| formula | space group | case | functional | remark | result |
|---|---|---|---|---|---|
| ZrV2S5Te | P3m1, No. 156 | - | r2SCAN+D3(BJ) | - | net magnetization 0.22 μ_B/atom |
| Al2Na6As3P | Cm, No. 8 | - | LDA | - | E_form -0.55 eV/atom |
| TaCs2F4 | Fmmm, No. 69 | - | r²SCAN | - | E_form -2.29 eV/atom |
| CuAu-type InCuS2 | - | - | rSCAN | doubtful: it includes the strain energy of another functional's geometry | relative energy E_rel (reference: I-42d structure) 1.17 meV per atom |
| Ca2LiPSe | P4/mmm, No. 123 | -1.5% biaxial strain in the (001) plane | r²SCAN | - | strain component in the direction normal to (001) 0.103 % |
| ScInGa2N4 | P2/m | +1% uniaxial strain along [001] | r²SCAN | - | a-axis length 5.393 angstrom; unit-cell parameter b 3.123 angstrom; lattice parameter c 5.450 angstrom; D_calc 6.832 g/cm^3; avg. NN distance r_NN 2.173 angstrom; shortest bond length from N to its first coordination sphere 2.130 angstrom |
| Ge2S3Se | Pm | - | rVV10 | - | cell volume per atom 21.3 Å3/atom |
| InZnZr2 | I4/mmm, No. 139 | - | GGA-PBEsol | - | lowest zone-center optical phonon frequency (negative if imaginary) 132.3 1/cm; phonon contribution to the basal-plane electrical resistivity at 300 K 17.84 μΩ cm; phonon contribution to the c-axis resistivity at 300 K 45.48 μΩ cm; λ 0.405; conduction-electron mean free path at 300 K 5.769 nm |
| Al2ZnGeN4 | Pm, No. 6 | - | HSE | - | E_form -0.83 eV/atom |
| ZnK2MgF6 | Fm-3m, No. 225 | - | GGA-PBEsol | - | effective mass of electrons 0.51 m0 |
| VTiHfN3 | P3m1, No. 156 | +0.8% biaxial strain in the (0001) plane | PET-OMat-S (machine-learned potential) | - | energy difference ΔE with respect to the unstrained lattice 1.527 meV per atom; ⟨σ_∥⟩ (tension positive) 3.065 GPa |
| Mn3Rh | Pm-3m | +2.25% biaxial strain in the (001) plane | optB88-vdW | doubtful: the cells may be in different spin or electronic states, so their differences needn't come from the stated change; without LO-TO splitting | ω_max(Γ) 199 1/cm |